{"formula": "β-Si3N4", "sg": "P63/m, No. 176", "case": "Ga substituting for Si, charge state -1", "xc": "DFT (PBEsol)", "remark": "its small supercell probably lowers the symmetry", "Ga self-force constant along the softest principal axis [eV/Å²]": 20.3, "on-site IFC of Ga (intermediate axis) [eV/Å²]": 23.1, "on-site IFC of Ga (stiffest axis) [eV/Å²]": 26.2}